DFT results

| crystal | space group | system | experimental value | theory | remark | EA [eV] |
|---|---|---|---|---|---|---|
| Y2NBi | P4/nmm | (100)-oriented surface, 4.5 Å slab | - | DFT (r2SCAN) | - | 2.64 |
| GaAl3BAs5 | R3m | (11-20) surface, 3.9 Å film | - | r²SCAN+D4 | - | 3.75 |
| Cd2HgTe3 | - | (010) film, about 14 Å thick ({110} on the underlying cubic axes) | - | hybrid DFT (HSE06) | - | 3.88 |
| Sb2SSeTe | - | isolated sheet | - | HSEsol | - | 4.61 |
| LaAt3 | Cmcm | isolated sheet, 2 monolayers | - | r²SCAN+D3(BJ) | - | 3.66 |
| MgAg2TiSe4 | I-4 | (100)-oriented surface, 8.9 Å slab | - | hybrid DFT (HSE06) | - | 4.51 |
| RbSbTe2 | R3m | (11-20) surface, 8.9 Å film | - | TASK | - | 2.14 |
| KCaBrI2 | P2_1/m | (010)-oriented surface, 9.2 Å slab | - | SCAN+rVV10 | - | 2.02 |
| CsInBr3 | P-1 | (001)-oriented surface, 8.7 Å slab | - | DFT (LDA) | - | 3.27 |
| Ga2Al2NP3 | Cm | (010)-oriented surface, 7.3 Å slab | - | TASK | - | 3.41 |
| MgSnO2 | Pmm2 | isolated sheet, 2 monolayers | - | rVV10 | doubtful | 2.51 |
| HfTiS2Se2 | C2/m | sheet, 1 layer | - | DFT (r2SCAN) | - | 5.49 |
| Sc2Ga3AlN6 | Cmmm | (010)-oriented surface, 19.2 Å slab | - | DFT (r2SCAN) | - | 3.06 |
| Cd5S2Se3 | C2 | (100)-oriented surface, 4.7 Å slab | - | DFT (r2SCAN) | - | 4.42 |
| FrLiZnPo2 | I-4m2 | (100)-oriented surface, 6.8 Å slab | - | r²SCAN+D3(BJ)-ATM | - | 2.97 |
| CuInS2 | - | (010) film, about 8 Å thick (on the ordered crystal's own axes), with Te for the outermost S | - | hybrid DFT (HSE06) | - | 3.89 |
| ScSb | P6_3/mmc | (11-20)-oriented surface, 4.1 Å slab | - | DFT (r2SCAN) | - | 4.95 |
| CdBr2 | - | Zn_Cd in a sheet, on 1 of 12 sublattice sites | - | hybrid DFT (HSE06) | - | 3.54 |
| ZnO | Pnma | (100) surface, 19.8 Å film | ZnO (wurtzite, P63mc): electron affinity 4.35 eV | hybrid DFT (HSE06) | - | 4.21 |
| Ca2HgBr6 | C2/m | isolated sheet, 1 layer thick | - | rVV10 | - | 5.07 |
| Li4IrO4 | I4/m | (101) surface, 9.8 Å film | - | r²SCAN+D3(BJ)-ATM | not the ground state | 3.32 |
| Ba2PdSe | R-3m | (11-20)-oriented surface, 6.8 Å slab | - | hybrid DFT (HSE06) | - | 2.50 |
| Cs2Rb2OAt2 | I4/mmm | (100) surface, 14.2 Å film | - | optB86b-vdW | - | 2.35 |
| Li2PtF6 | P42/mnm | (100) surface, 7.0 Å film | - | hybrid DFT (HSE06) | - | 8.39 |